Calculated properties

Crystal, Case, Functional, Remark, d(H–N) of the new bond in the product [Å]
bare TiN(100), "reaction imidazole → C3H3N2* + H* (by C-H scission, with the H going to the surface's N), 1.16 nm² cell", r2SCAN+rVV10, its electronic state is in doubt, 1.02